Relaxed structures from a DFT study of interstitial Cl near the interface of amorphous Al2O3 on amorphous InGa3Zn2O8

They can include metastable forms and reference structures, such as a clean host or a free molecule. Learned potentials proposed many of the starting structures, and made any amorphous part.

A periodic cell (Al52ClGa30In10O158Zn20, charge +1), relaxed in HSE06:
271
Lattice="11 0 0 0 11 0 0 0 25.3497" pbc="T T T"
Ga 8.314 3.457 0.048
O 7.884 9.251 0.196
In 2.533 3.962 0.34
O 0.309 9.951 0.267
Zn 7.415 0.128 0.631
O 10.156 3.097 0.561
Zn 3.531 0.879 0.67
O 5.931 7.049 0.843
Ga 5.525 5.081 0.879
Ga 3.316 7.37 1.014
Ga 9.581 9.034 1.016
O 5.335 3.108 1.068
O 3.7 5.535 1.061
Cl 8.714 5.684 1.137
O 1.508 7.778 1.222
In 0.117 6.246 1.432
O 0.23 0.986 1.718
O 2.656 2.412 1.689
O 3.315 10.269 1.714
O 7.903 3.057 1.817
Zn 1.44 10.238 1.873
O 8.944 10.503 2.125
O 6.301 0.452 2.164
Ga 6.272 2.265 2.442
Zn 10.981 2.831 2.361
O 9.997 7.846 2.494
O 0.625 4.601 2.622
O 4.099 7.907 2.619
O 6.045 5.354 2.749
Ga 5.823 7.239 2.793
Ga 10.178 0.328 3.211
Zn 7.927 4.334 3.244
O 7.293 8.159 3.26
Ga 3.901 10.035 3.429
Ga 2.923 2.191 3.485
In 7.245 10.186 3.528
O 0.476 10.009 3.637
O 4.715 2.641 3.781
Zn 4.823 4.634 3.999
O 1.227 6.881 3.97
Ga 0.058 8.244 3.972
O 2.881 0.5 4.08
O 10.101 1.978 4.101
O 7.154 2.53 4.139
Zn 8.629 7.152 4.108
Ga 1.364 4.987 4.246
Zn 3.134 7.219 4.284
O 5.424 10.023 4.448
O 1.787 3.029 4.645
O 8.592 5.37 4.642
O 3.188 5.246 4.766
O 3.011 9.069 4.934
O 8.785 10.845 4.861
O 5.093 7.319 5.039
Ga 8.428 1.702 5.172
Zn 1.714 10.523 5.176
O 9.921 8.048 5.432
Ga 5.635 2.488 5.476
O 5.918 4.332 5.702
Zn 10.849 2.97 5.829
O 0.625 4.777 5.949
Ga 4.662 8.938 5.912
O 6.838 1.264 6.267
Zn 4.836 6.007 6.375
O 8.967 2.89 6.51
In 7.766 4.95 6.545
In 2.563 3.837 6.577
O 4.181 2.438 6.703
Zn 10.795 6.339 6.742
In 9.216 9.672 6.68
O 0.581 10.296 6.671
O 4.602 10.495 6.998
O 7.191 9.239 7.195
Ga 6.369 10.854 7.373
O 1.041 2.463 7.474
O 1.411 7.12 7.456
O 9.229 5.86 7.623
O 3.718 5.13 7.747
O 6.297 6.157 7.663
O 4.232 8.12 7.774
Ga 0.921 8.786 7.804
Zn 1.507 0.581 7.858
O 9.002 0.26 8.13
Ga 4.544 1.94 8.426
In 8.09 2.166 8.4
O 10.157 8.763 8.389
O 7.154 4.02 8.691
Zn 2.957 6.751 8.706
Ga 3.909 9.845 8.661
O 6.192 1.146 8.759
In 6.205 7.896 8.805
O 3.235 0.794 8.924
Ga 5.417 4.882 8.859
O 2.059 9.664 8.878
Ga 0.398 2.762 9.226
Zn 8.882 5.074 9.326
O 9.649 3.198 9.518
O 4.565 3.324 9.646
O 5.498 9.709 9.66
O 0.315 0.912 9.754
O 1.649 3.975 9.83
Ga 9.52 7.894 9.862
Ga 9.654 10.976 9.861
O 4.872 6.319 9.962
O 7.795 7.363 10.001
Zn 2.027 0.139 10.423
O 10.075 6.25 10.445
Zn 6.319 0.241 10.598
O 8.247 0.994 10.599
O 2.109 6.971 10.603
Ga 3.136 3.355 10.804
O 9.856 9.456 10.954
In 0.799 5.431 11.172
O 3.01 9.806 11.357
O 2.482 1.803 11.572
In 9.149 2.572 11.679
Zn 7.877 6.332 11.743
Ga 4.465 6.362 11.764
Ga 2.217 8.293 11.915
O 10.976 3.551 11.961
O 3.557 4.68 12.029
O 5.328 1.009 12.084
O 8.186 4.434 12.111
O 6.098 6.885 12.419
Zn 3.726 0.1 12.603
O 10.321 1.105 12.839
Ga 1.108 1.562 12.84
Ga 9.872 9.077 12.812
O 3.502 7.445 12.982
O 8.505 7.844 12.964
O 0.646 8.316 13.004
O 0.638 5.631 13.28
Ga 6.188 1.855 13.422
O 1.982 0.071 13.527
Ga 6.741 8.224 13.543
O 8.031 2.102 13.618
O 5.986 3.662 13.672
Al 0.042 4.05 13.675
Zn 4.106 4.133 13.764
Al 7.814 4.08 13.812
O 6.533 10.012 13.78
O 1.267 2.865 14.092
Al 0.706 7.038 14.274
O 9.703 10.016 14.389
Ga 9.438 0.934 14.575
O 9.539 4.029 14.585
O 7.496 5.582 14.785
Al 3.739 7.469 14.83
O 4.207 5.681 15.024
O 5.512 1.342 15.115
O 5.775 7.588 15.089
O 3.356 9.28 15.07
Al 1.99 10.449 15.155
O 2.088 6.755 15.268
O 10.322 7.258 15.304
Al 6.468 10.82 15.313
O 3.29 3.411 15.495
Al 5.881 5.761 15.619
Al 8.77 6.465 15.73
O 8.066 0.338 15.9
O 10.529 1.89 15.888
Al 1.425 2.491 15.858
Al 2.555 5.097 15.886
Al 9.938 8.974 15.875
O 2.263 0.938 16.041
O 0.65 9.631 16.035
O 8.275 8.197 16.071
Al 4.79 2.677 16.158
O 0.845 4.257 16.159
Al 9.854 3.556 16.395
O 5.835 4.096 16.48
O 5.736 9.783 16.509
Al 6.599 8.193 16.712
Al 4.068 9.342 16.71
O 8.142 2.838 16.928
O 9.026 5.158 16.928
O 4.07 7.629 16.973
O 6.735 6.347 17.161
Al 7.369 4.381 17.342
Al 8.029 1.181 17.463
O 4.334 1.893 17.626
O 2.673 5.291 17.624
O 2.889 10.155 17.609
O 1.575 2.493 17.813
Al 1.133 9.579 17.775
Al 2.7 0.979 17.903
Al 2.912 6.97 18.122
O 10.336 3.433 18.249
Al 1.209 4.321 18.212
O 1.436 7.916 18.229
O 10.243 9.074 18.15
O 6.596 0.585 18.323
O 6.906 8.514 18.436
O 9.408 0.779 18.494
O 0.939 0.164 18.605
Al 10.971 1.772 18.57
O 0.157 5.697 18.634
Al 7.304 6.817 18.903
Al 9.513 5.025 18.998
Al 10.799 7.407 18.984
O 7.57 4.705 19.073
O 9.036 6.823 19.117
Al 5.155 1.488 19.154
Al 6.434 10.024 19.356
Al 9.505 10.211 19.354
O 3.445 0.866 19.634
O 4.79 9.306 19.645
O 3.525 6.803 19.742
O 1.912 4.221 20.002
O 6.001 6.393 20.02
O 5.954 2.857 20.073
O 8.001 10.014 20.232
O 0.492 1.845 20.289
Al 6.149 4.657 20.43
Al 1.042 0.096 20.486
O 5.723 0.396 20.598
Al 4.956 7.777 20.607
O 2.167 9.682 20.604
Al 2.984 5.462 20.715
O 0.236 7.443 20.709
Al 3.837 10.423 20.667
O 9.776 4.703 20.781
O 10.489 10.277 20.779
Al 1.364 3.021 21.195
O 4.413 4.596 21.317
Al 6.519 1.759 21.405
Al 0.18 5.765 21.545
Al 1.807 8.093 21.549
O 6.306 8.447 21.618
O 8.226 2.133 21.87
O 7.168 4.757 21.936
O 1.931 6.225 21.879
O 3.683 8.13 21.9
Al 7.667 9.42 21.871
Al 8.738 3.896 21.968
O 2.757 2.354 22.103
O 1.071 0.311 22.288
O 0.604 4.005 22.394
Al 4.139 3.347 22.526
O 3.944 10.858 22.505
Al 10.698 10.091 22.575
O 9.18 8.953 22.69
O 5.626 2.409 22.78
O 7.115 10.917 22.857
Al 2.524 0.818 23.023
O 10.316 6.059 23.072
O 0.884 8.769 23.068
Al 8.421 1.11 23.354
Al 6.679 5.628 23.413
Al 4.29 7.844 23.494
Al 5.395 10.692 23.536
O 5.156 6.368 23.612
Al 9.435 7.445 23.607
O 9.143 3.867 23.697
O 9.956 0.365 23.812
Al 10.857 4.424 23.913
O 7.742 6.971 23.93
O 5.468 9.046 24.191
O 3.959 3.471 24.264
O 2.959 8.031 24.648
O 2.034 0.856 24.691
Al 5.596 2.592 24.665
O 6.618 4.369 24.734
O 5.107 0.835 24.849
O 7.587 1.763 24.783
Al 1.116 8.437 24.837
O 0.11 2.658 24.919
Al 6.728 8.042 24.974
O 0.927 5.135 25.144
O 10.34 7.757 25.105
Al 0.286 0.786 25.177

A periodic cell (Al52ClGa30In10O158Zn20, charge +1), relaxed in HSE06:
271
Lattice="11 0 0 0 11 0 0 0 25.3497" pbc="T T T"
O 7.859 9.338 0.246
In 2.498 3.902 0.27
O 0.36 10.044 0.264
O 9.301 5.455 0.458
Zn 7.254 0.198 0.567
Zn 3.624 0.791 0.649
O 5.614 7.176 0.683
Ga 5.526 5.194 0.949
Ga 3.542 7.367 0.936
O 3.674 5.473 1.042
Ga 9.623 9.171 0.96
O 5.78 3.18 1.149
O 1.644 7.878 1.19
In 0.2 6.36 1.325
Cl 8.143 6.028 1.477
O 2.962 2.397 1.643
O 8.869 3.134 1.632
Zn 10.829 3.058 1.615
O 0.266 1.174 1.672
O 3.363 10.25 1.74
Zn 1.518 9.853 1.845
O 6.265 0.396 2.209
O 8.995 10.556 2.185
O 10.018 7.885 2.34
O 0.558 4.619 2.459
Ga 6.059 2.149 2.614
O 4 7.894 2.719
O 5.874 5.501 2.815
Ga 10.304 0.487 3.086
Zn 8.406 4.003 3.268
Ga 5.638 7.283 3.309
O 7.277 8.052 3.295
Ga 2.815 2.095 3.42
Ga 3.887 9.965 3.458
In 7.289 10.101 3.505
O 0.469 9.998 3.571
O 4.653 2.572 3.846
O 7.294 2.52 3.922
O 1.039 6.825 3.92
Ga 10.912 8.251 3.913
Zn 4.722 4.585 3.974
O 2.898 0.45 4.135
Ga 1.251 4.888 4.138
O 10.028 1.831 4.32
Zn 8.517 7.024 4.255
Zn 2.902 7.193 4.284
O 5.426 9.843 4.433
O 1.765 3.022 4.562
O 8.594 5.224 4.673
O 3.085 5.259 4.739
O 2.953 9.001 4.986
O 8.585 10.72 5.014
O 5.084 7.261 5.134
Ga 8.313 1.581 5.191
Zn 1.648 10.475 5.152
O 9.832 8.004 5.405
Ga 5.41 2.455 5.581
O 5.834 4.25 5.695
Zn 10.7 2.907 5.862
O 0.509 4.706 5.866
Ga 4.582 8.894 5.968
O 6.625 1.201 6.096
Zn 4.748 5.901 6.404
O 8.777 2.808 6.564
In 2.419 3.854 6.554
In 7.699 4.822 6.569
Zn 10.726 6.292 6.69
In 9.124 9.618 6.722
O 0.534 10.261 6.665
O 3.993 2.42 6.765
O 4.509 10.469 7.004
O 7.089 9.207 7.237
Ga 6.284 10.84 7.321
O 1.351 7.071 7.403
O 0.944 2.451 7.472
O 9.171 5.791 7.591
O 6.229 6.091 7.663
Zn 1.437 0.558 7.839
O 3.615 5.09 7.766
O 4.176 8.082 7.79
Ga 0.873 8.742 7.773
O 8.928 0.226 8.17
O 10.108 8.694 8.365
Ga 4.447 1.919 8.47
In 8.054 2.15 8.521
O 6.127 1.141 8.697
Zn 2.87 6.715 8.714
Ga 3.844 9.812 8.688
O 7.109 4.003 8.76
In 6.154 7.863 8.807
O 3.154 0.749 8.924
Ga 5.376 4.857 8.906
O 1.994 9.601 8.883
Ga 0.366 2.753 9.242
Zn 8.832 5.095 9.337
O 9.633 3.218 9.566
O 4.518 3.302 9.674
O 5.444 9.693 9.669
O 0.264 0.901 9.755
O 1.609 3.962 9.858
Ga 9.483 7.892 9.878
Ga 9.6 10.984 9.894
O 4.849 6.303 9.982
O 7.761 7.33 9.985
Zn 1.953 0.095 10.415
O 10.039 6.25 10.461
Zn 6.272 0.228 10.579
O 8.198 1.039 10.606
O 2.062 6.941 10.599
Ga 3.091 3.352 10.841
O 9.816 9.456 10.956
In 0.743 5.41 11.218
O 2.991 9.792 11.328
O 2.461 1.763 11.545
In 9.171 2.603 11.726
Zn 7.869 6.332 11.76
Ga 4.469 6.356 11.79
Ga 2.207 8.274 11.894
O 3.568 4.67 12.049
O 5.324 1.007 12.086
O 10.981 3.568 12.066
O 8.161 4.442 12.12
O 6.097 6.906 12.431
Zn 3.708 0.101 12.57
O 10.316 1.062 12.812
Ga 1.098 1.521 12.824
Ga 9.877 9.085 12.825
O 3.501 7.459 12.977
O 8.511 7.851 12.968
O 0.643 8.317 12.987
O 0.705 5.639 13.312
Ga 6.205 1.843 13.425
O 1.987 0.035 13.523
O 8.049 2.098 13.627
Ga 6.756 8.242 13.556
O 6.004 3.65 13.695
Al 0.151 4.063 13.83
Zn 4.131 4.125 13.778
Al 7.827 4.09 13.829
O 6.572 10.032 13.796
O 1.367 2.799 14.051
Al 0.74 7.062 14.279
O 9.73 10.021 14.405
Ga 9.459 0.938 14.58
O 9.543 4.033 14.585
O 7.513 5.598 14.798
Al 3.769 7.497 14.832
O 4.229 5.702 15.016
O 5.544 1.351 15.132
O 5.805 7.607 15.105
O 3.413 9.301 15.09
Al 2.038 10.458 15.166
O 2.121 6.813 15.283
O 10.353 7.275 15.304
Al 6.502 10.834 15.333
O 3.326 3.43 15.512
Al 5.899 5.785 15.636
Al 8.801 6.482 15.727
Al 1.5 2.511 15.824
O 8.102 0.358 15.914
O 10.57 1.911 15.87
O 0.849 4.292 15.91
Al 2.562 5.129 15.853
Al 9.981 8.987 15.889
O 2.316 0.952 16.044
O 0.695 9.643 16.045
O 8.316 8.212 16.088
Al 4.832 2.697 16.168
Al 9.877 3.573 16.377
O 5.867 4.122 16.496
O 5.784 9.793 16.532
Al 6.644 8.209 16.738
Al 4.117 9.35 16.739
O 8.179 2.867 16.943
O 9.067 5.184 16.931
O 4.111 7.635 16.988
O 6.768 6.365 17.18
Al 7.405 4.413 17.352
Al 8.066 1.208 17.474
O 4.384 1.919 17.643
O 2.662 5.303 17.593
O 2.934 10.181 17.617
O 1.63 2.566 17.767
Al 1.185 9.607 17.785
Al 2.754 1.009 17.9
Al 2.948 6.972 18.125
O 10.413 3.48 18.213
O 10.304 9.112 18.168
O 6.642 0.608 18.334
Al 1.289 4.341 18.317
O 1.491 7.944 18.251
O 9.468 0.829 18.482
Al 0.027 1.816 18.537
O 6.96 8.528 18.462
O 0.993 0.221 18.581
O 0.226 5.725 18.643
Al 7.364 6.833 18.922
Al 9.573 5.056 18.981
Al 10.851 7.437 18.996
O 7.627 4.738 19.083
O 9.098 6.848 19.107
Al 5.21 1.513 19.174
Al 6.488 10.039 19.386
Al 9.575 10.269 19.353
O 3.486 0.9 19.649
O 4.82 9.341 19.593
O 3.607 6.792 19.729
O 2.027 4.247 20.024
O 6.028 2.876 20.093
O 6.081 6.419 20.067
O 8.078 10.086 20.222
O 0.578 1.918 20.252
Al 1.103 0.165 20.468
Al 6.231 4.675 20.464
O 5.781 0.414 20.607
Al 5.022 7.821 20.576
O 2.192 9.732 20.573
O 0.269 7.484 20.723
Al 3.877 10.428 20.658
O 9.864 4.722 20.751
Al 3.075 5.497 20.767
O 10.548 10.355 20.784
Al 1.457 3.05 21.212
O 4.496 4.599 21.35
Al 6.618 1.764 21.411
Al 1.843 8.155 21.526
O 6.374 8.577 21.537
Al 0.222 5.808 21.575
O 8.315 2.202 21.835
O 3.731 8.238 21.834
O 1.986 6.293 21.879
Al 7.753 9.512 21.869
Al 8.857 3.952 21.977
O 7.282 4.806 21.968
O 2.84 2.422 22.159
O 1.138 0.405 22.263
O 0.687 4.067 22.373
O 4.016 10.917 22.486
Al 4.253 3.369 22.588
Al 10.758 10.181 22.583
O 9.24 9.015 22.712
O 7.225 0.032 22.845
O 5.728 2.407 22.805
Al 2.601 0.854 23.008
O 10.243 6.031 23.044
O 0.957 8.859 23.036
Al 8.54 1.278 23.376
Al 6.707 5.735 23.378
O 5.158 6.41 23.39
Al 4.334 7.913 23.427
Al 5.491 10.771 23.474
Al 9.456 7.469 23.612
O 9.324 3.673 23.706
O 10.059 0.494 23.82
Al 0.015 4.335 23.96
O 7.739 7.069 23.981
O 5.524 9.12 24.1
O 4.115 3.445 24.348
O 3.023 8.067 24.595
O 2.178 0.78 24.679
Al 5.759 2.61 24.705
O 6.702 4.503 24.727
O 7.633 1.893 24.799
Al 1.201 8.505 24.784
O 5.288 0.822 24.903
O 0.466 2.819 25.022
O 1.046 5.301 25.047
Al 6.698 8.136 25.009
O 10.407 7.857 25.055
Al 0.441 0.929 25.172
Ga 8.344 3.66 25.315

A periodic cell (Al52ClGa30In10O158Zn20, net moment 1 μB), relaxed in HSE06:
271
Lattice="11 0 0 0 11 0 0 0 25.3497" pbc="T T T"
Ga 8.334 3.664 0.04
In 2.504 3.901 0.239
O 9.77 4.919 0.216
O 7.867 9.326 0.247
O 0.338 10.013 0.271
Zn 7.301 0.211 0.528
Zn 3.632 0.796 0.653
O 5.614 7.162 0.656
Ga 3.523 7.331 0.94
Ga 5.558 5.195 0.959
Ga 9.618 9.137 0.983
O 5.799 3.192 1.144
O 3.699 5.453 1.057
In 0.158 6.291 1.246
O 1.62 7.841 1.191
Cl 8.18 5.998 1.436
O 2.977 2.402 1.63
Zn 10.746 3.095 1.594
O 0.26 1.194 1.67
O 8.763 2.993 1.716
O 3.366 10.247 1.739
Zn 1.527 9.827 1.827
O 6.307 0.415 2.182
O 9.016 10.528 2.198
O 10.023 7.846 2.389
O 0.571 4.62 2.46
Ga 6.1 2.161 2.603
O 4.01 7.886 2.71
O 5.867 5.485 2.832
Ga 10.317 0.49 3.073
Zn 8.371 4.012 3.266
Ga 5.654 7.27 3.295
O 7.256 8.091 3.273
Ga 2.824 2.104 3.403
Ga 3.887 9.973 3.458
In 7.286 10.12 3.494
O 0.492 9.999 3.561
O 4.665 2.565 3.832
Ga 10.968 8.254 3.931
O 7.248 2.52 4.006
Zn 4.702 4.568 3.96
O 1.081 6.83 3.982
Zn 8.626 7.002 3.962
O 2.898 0.461 4.125
Ga 1.26 4.896 4.133
O 10.039 1.796 4.345
Zn 2.943 7.195 4.297
O 5.425 9.888 4.438
O 1.774 3.024 4.554
O 8.622 5.259 4.63
O 3.097 5.25 4.762
O 2.965 9.017 4.986
O 8.56 10.711 5.029
O 5.079 7.276 5.125
Zn 1.656 10.491 5.146
Ga 8.333 1.572 5.219
O 9.846 7.985 5.389
Ga 5.472 2.469 5.553
O 5.848 4.275 5.689
Zn 10.712 2.918 5.845
O 0.517 4.709 5.861
Ga 4.604 8.914 5.961
O 6.662 1.228 6.178
Zn 4.755 5.907 6.395
In 2.439 3.85 6.534
In 7.714 4.877 6.518
O 8.796 2.841 6.561
Zn 10.706 6.321 6.613
O 4.033 2.431 6.74
In 9.092 9.566 6.696
O 0.547 10.262 6.66
O 4.525 10.474 7.016
O 7.066 9.185 7.244
O 1.327 7.069 7.411
Ga 6.302 10.837 7.358
O 0.955 2.454 7.461
O 9.176 5.811 7.582
O 6.23 6.091 7.663
Zn 1.437 0.563 7.82
O 3.619 5.092 7.764
O 4.169 8.08 7.785
Ga 0.866 8.746 7.767
O 8.881 0.211 8.148
Ga 4.442 1.911 8.447
O 10.098 8.715 8.364
In 8.035 2.156 8.493
O 6.113 1.135 8.734
Zn 2.851 6.711 8.699
Ga 3.839 9.803 8.682
O 7.103 4.004 8.778
In 6.136 7.852 8.814
O 3.139 0.747 8.908
Ga 5.369 4.848 8.898
O 1.993 9.579 8.893
Ga 0.357 2.742 9.223
Zn 8.826 5.079 9.309
O 9.626 3.204 9.555
O 0.247 0.884 9.726
O 4.499 3.29 9.663
O 5.428 9.684 9.68
O 1.595 3.942 9.866
Ga 9.474 7.878 9.861
Ga 9.58 10.968 9.863
O 4.845 6.29 9.986
O 7.749 7.337 9.991
Zn 1.938 0.076 10.398
O 10.025 6.236 10.449
Zn 6.262 0.227 10.587
O 8.195 1.024 10.604
O 2.058 6.917 10.605
Ga 3.08 3.328 10.838
O 9.805 9.445 10.943
In 0.723 5.39 11.215
O 2.967 9.781 11.338
O 2.446 1.735 11.542
In 9.162 2.588 11.717
Zn 7.852 6.316 11.747
Ga 4.451 6.337 11.79
Ga 2.195 8.256 11.895
O 5.31 0.988 12.102
O 10.96 3.56 12.076
O 8.143 4.425 12.118
O 3.563 4.644 12.05
O 6.081 6.883 12.437
Zn 3.691 0.082 12.577
O 10.306 1.042 12.81
Ga 1.09 1.486 12.83
Ga 9.86 9.068 12.807
O 3.488 7.443 12.985
O 8.494 7.834 12.964
O 0.625 8.298 12.983
O 0.701 5.622 13.308
Ga 6.194 1.82 13.44
O 1.98 0.009 13.546
O 8.039 2.076 13.627
Ga 6.739 8.219 13.561
O 5.993 3.628 13.703
Al 0.15 4.048 13.846
Zn 4.118 4.103 13.783
Al 7.815 4.074 13.825
O 6.555 10.008 13.809
O 1.37 2.776 14.039
Al 0.728 7.044 14.274
O 9.708 10.002 14.389
Ga 9.441 0.921 14.575
O 9.526 4.021 14.583
O 7.496 5.579 14.799
Al 3.756 7.483 14.845
O 4.211 5.683 15.02
O 5.531 1.328 15.145
O 5.792 7.583 15.114
O 3.406 9.28 15.115
Al 2.034 10.438 15.195
O 2.104 6.799 15.287
O 10.335 7.255 15.293
Al 6.486 10.807 15.35
O 3.314 3.411 15.519
Al 5.882 5.763 15.641
Al 8.786 6.459 15.728
O 10.556 1.899 15.849
Al 1.488 2.5 15.818
O 8.09 0.333 15.92
O 0.835 4.28 15.864
Al 2.543 5.112 15.854
Al 9.961 8.969 15.864
O 2.297 0.946 16.052
O 8.305 8.19 16.096
O 0.664 9.63 16.053
Al 4.812 2.672 16.18
Al 9.849 3.544 16.372
O 5.846 4.099 16.5
O 5.77 9.76 16.543
Al 6.636 8.182 16.754
Al 4.104 9.322 16.779
O 8.158 2.839 16.941
O 9.046 5.159 16.93
O 4.089 7.601 16.997
O 6.753 6.337 17.184
Al 7.384 4.385 17.356
Al 8.04 1.179 17.489
O 2.639 5.276 17.596
O 2.894 10.168 17.603
O 4.364 1.894 17.655
O 1.612 2.564 17.771
Al 1.152 9.593 17.799
Al 2.729 0.996 17.91
Al 2.92 6.946 18.134
O 10.399 3.467 18.201
O 10.297 9.101 18.203
O 6.623 0.569 18.345
Al 1.274 4.328 18.348
O 1.475 7.931 18.26
O 9.464 0.826 18.474
O 6.944 8.486 18.48
O 0.974 0.216 18.591
Al 0.013 1.811 18.556
O 0.209 5.721 18.604
Al 7.341 6.794 18.942
Al 9.564 5.045 18.956
Al 10.832 7.423 19.008
O 7.609 4.706 19.084
O 9.078 6.824 19.106
Al 5.195 1.473 19.184
Al 6.459 9.964 19.448
Al 9.575 10.28 19.367
O 4.751 9.297 19.534
O 3.439 0.878 19.655
O 3.576 6.758 19.737
O 6.014 2.807 20.121
O 1.974 4.251 20.063
O 6.048 6.373 20.073
O 8.078 10.129 20.217
O 0.563 1.918 20.27
Al 1.107 0.162 20.48
Al 6.204 4.613 20.47
Al 4.992 7.794 20.548
O 5.705 0.343 20.589
O 2.171 9.71 20.582
O 9.881 4.701 20.712
O 0.253 7.45 20.733
Al 3.868 10.401 20.656
Al 3.055 5.48 20.799
O 10.547 10.357 20.799
Al 1.404 3.055 21.268
O 4.475 4.563 21.344
O 6.384 8.636 21.386
Al 6.629 1.627 21.451
Al 1.821 8.143 21.537
Al 0.212 5.774 21.6
O 8.321 2.168 21.709
O 3.732 8.236 21.83
Al 8.842 3.916 21.889
O 7.282 4.788 21.947
O 1.975 6.292 21.907
Al 7.734 9.575 21.869
O 2.811 2.42 22.179
O 1.135 0.396 22.272
O 0.636 4.077 22.428
O 3.995 10.905 22.499
Al 4.254 3.332 22.583
Al 10.739 10.2 22.602
O 9.211 9.043 22.727
O 7.154 0.091 22.763
O 5.731 2.384 22.797
Al 2.592 0.846 23.023
O 10.156 6 23.021
O 0.922 8.842 23.048
O 5.164 6.408 23.335
Al 8.722 1.591 23.387
Al 6.708 5.714 23.36
Al 4.331 7.904 23.428
Al 5.484 10.781 23.474
O 9.287 3.426 23.586
Al 9.431 7.476 23.59
O 10.081 0.536 23.834
O 7.725 7.065 23.949
Al 10.913 4.393 24.044
O 5.554 9.106 24.055
O 4.133 3.428 24.341
O 3.027 8.073 24.603
O 2.169 0.765 24.694
Al 5.778 2.605 24.694
O 6.715 4.486 24.698
O 7.633 1.899 24.801
Al 1.191 8.471 24.791
O 5.286 0.818 24.909
O 0.469 2.834 25.037
O 1.182 5.354 24.951
Al 6.709 8.125 25.004
O 10.376 7.801 25.065
Al 0.44 0.945 25.188
